{"formula": "AsOF", "sg": "Pna21", "xc": "r2SCAN+rVV10", "hole effective mass along [001] [m_0]": 0.98, "effective mass of holes in the a direction [m_0]": 2.5, "effective hole mass parallel to b [m_0]": 4.7}
{"formula": "Si", "sg": "Cmcm", "xc": "DFT-r2SCAN", "hole effective mass along [001] [m_0]": 0.83, "effective hole mass parallel to b [m_0]": 1.1, "effective mass of holes in the a direction [m_0]": 1.9, "measured": "Si (Fd-3m): hole mass 0.49 m_e (300 K); Si (phase not stated): hole mass 0.16 m_e (smallest effective mass)"}
{"formula": "CaPuCl6", "sg": "R-3", "xc": "r2SCAN+rVV10", "m* of holes parallel to the (001) plane [m_0]": 7.4, "hole effective mass along [001] [m_0]": 1.7}
{"formula": "Cu3SeI", "sg": "P1", "xc": "r2SCAN+rVV10", "effective mass of holes in the a direction [m_0]": 0.18, "m_h* (2° from b*) [m_0]": 0.79, "effective hole mass along the ab-plane normal [m_0]": 26}
{"formula": "strontium calcium hafnium oxide (SrCaHf2O6)", "sg": "Imm2", "xc": "DFT-r2SCAN", "effective mass of holes in the a direction [m_0]": 1.1, "hole effective mass along [001] [m_0]": 1.4, "effective hole mass parallel to b [m_0]": 5.2}
{"formula": "OsC4O4Cl2", "sg": "P4_2/mnm", "xc": "r2SCAN+rVV10", "m* of holes parallel to the (001) plane [m_0]": 2.7}
{"formula": "potassium osmium tungsten oxide (K2Os3WO12)", "sg": "Cm", "xc": "DFT-r2SCAN", "effective hole mass parallel to b [m_0]": 1.1, "hole effective mass at 14 degrees from the direction perpendicular to the bc plane [m_0]": 7.5, "m* of holes at 14° from the c-axis [m_0]": 22}
{"formula": "C15H11BrF3NO2S", "sg": "P2_1", "xc": "r2SCAN+rVV10", "effective hole mass parallel to b [m_0]": 49}
{"formula": "K3ScSb2O6", "sg": "P-3m1", "xc": "DFT-r2SCAN", "m* of holes parallel to the (001) plane [m_0]": 1.1, "hole effective mass along [001] [m_0]": 1.4}
{"formula": "C17H15N2O2", "sg": "Cc", "xc": "r2SCAN+rVV10", "effective hole mass parallel to b [m_0]": 7.3, "hole effective mass along [001] [m_0]": 22}
{"formula": "Ca2MgBi2", "sg": "Cmc21", "xc": "r2SCAN+rVV10", "hole effective mass along [001] [m_0]": 0.11, "effective hole mass parallel to b [m_0]": 0.63, "effective mass of holes in the a direction [m_0]": 0.71}
{"formula": "lithium praseodymium osmium oxide (LiPr2OsO6)", "sg": "P2_1/c", "xc": "DFT-r2SCAN", "m* of holes at 10° from the normal to (001) [m_0]": 2.1, "effective hole mass parallel to b [m_0]": 3.4, "hole effective mass at 10 degrees from the crystallographic a direction [m_0]": 4.0}
{"formula": "calcium zinc bromide (CaZnBr4)", "sg": "Cmcm", "xc": "r2SCAN+rVV10", "effective mass of holes in the a direction [m_0]": 0.58, "effective hole mass parallel to b [m_0]": 4.4, "hole effective mass along [001] [m_0]": 32}
{"formula": "C4H4BaO6", "sg": "P2_1/c", "xc": "r2SCAN+rVV10", "effective hole mass parallel to b [m_0]": 1.8, "effective hole mass along the ab-plane normal [m_0]": 5.6, "effective mass of holes in the a direction [m_0]": 16}
{"formula": "Cs2OsCl5F", "sg": "I4mm", "xc": "r2SCAN+rVV10", "m* of holes parallel to the (001) plane [m_0]": 2.1}
{"formula": "magnesium americium vanadium oxide (MgAm2VO6)", "sg": "C2/m", "xc": "r2SCAN+U", "m* of holes at 25° from the normal to (001) [m_0]": 3.2, "effective mass of holes at an angle of 5° to [10−1] [m_0]": 6.6, "effective hole mass parallel to b [m_0]": 7.5}